First-principles data

We ran r²SCAN+rVV10 on Ba9In3O2 (P-3m1) and found that its bulk modulus is 25 GPa.

When Sr2Zn5Si3 (P4mm) is calculated with r²SCAN, the bulk modulus is 70 GPa.

We ran r²SCAN+rVV10 on Cs4ZrTe4 (P-1) and found that its bulk modulus is 11 GPa.

When SrMg11Pd (C2/m) is calculated with r²SCAN, the bulk modulus is 41 GPa.

We ran r²SCAN+rVV10 on CuAu-I-type Ga2SbAs and found that its bulk modulus is 64 GPa.

We ran r²SCAN on SrZn2O3 (Cmc2_1) and found that its bulk modulus is 113 GPa.

We ran GGA-PBEsol on Ni5B2 (C2/c) and found that its bulk modulus is 256 GPa.

We ran r²SCAN+U+rVV10 on Mg4NiO4(OH)2 (P-3) and found that its bulk modulus is 93 GPa.

When Ca2FeN2 (C2/m) is calculated with r²SCAN, the bulk modulus is 80 GPa.

We ran r²SCAN on RbPd4S2 (Cmmm) and found that its bulk modulus is 54 GPa.

When LiPdSn2 (R3m) is calculated with r²SCAN+rVV10, the bulk modulus is 63 GPa.

When Zn7Au(O2)8 (P-1) is calculated with r²SCAN, the bulk modulus is 153 GPa.

We ran r²SCAN+rVV10 on MgHg2Te2S (Cmc2_1) and found that its bulk modulus is 46 GPa.

We ran r²SCAN+rVV10 on Si2Se (Cmcm) and found that its bulk modulus is 40 GPa.

We ran r²SCAN on LiGaPo2 (I-42d) and found that its bulk modulus is 26 GPa.

When Gd8Nb7VO32 (C2) is calculated with r²SCAN, the bulk modulus is 138 GPa.

When Ti6PdZn (Pm-3) is calculated with r²SCAN, the bulk modulus is 127 GPa.

When garnet-type Sr3Y2Ge3O12 is calculated with r²SCAN, the bulk modulus is 113 GPa.

When FeZrF6 (P-1) is calculated with r²SCAN+U, the bulk modulus is 8 GPa.

We ran r²SCAN on Ni3Si4 (R-3m) and found that its bulk modulus is 175 GPa.

When Tb2TeS (R3m) is calculated with r²SCAN, the bulk modulus is 82 GPa.

We ran r²SCAN on Ba5(BO3)3(CN) (C222_1) and found that its bulk modulus is 66 GPa.

We ran r²SCAN+U on FeSn(BO3)2 (R-3) and found that its bulk modulus is 162 GPa.

We ran r²SCAN on Pr3AlN (Pm-3m) and found that its bulk modulus is 78 GPa.

When Nd2CoGe2 (C2/m) is calculated with GGA-PBEsol, the bulk modulus is 86 GPa.

We ran r²SCAN on MnInAlSe4 (I-4) and found that its bulk modulus is 34 GPa.

When TiTa5C6 (C2/m) is calculated with r²SCAN, the bulk modulus is 327 GPa.

When CaPr2Te4 (P2/m) is calculated with r²SCAN+rVV10, the bulk modulus is 34 GPa.

We ran r²SCAN+rVV10 on CuIn2Se4 (Fd-3m) and found that its bulk modulus is 70 GPa.

We ran r²SCAN on Mg2Ti5C3 (R-3m) and found that its bulk modulus is 116 GPa.

We ran r²SCAN+D4 on TaNbS4 (Pm) and found that its bulk modulus is 48 GPa.

When ferroelectric LiTaO3 is calculated with r²SCAN+rVV10, the bulk modulus is 139 GPa. In experiments on it, the bulk modulus is 124.6 GPa (single crystal, 298 K, constant E, Reuss value from measured single-crystal elastic constants).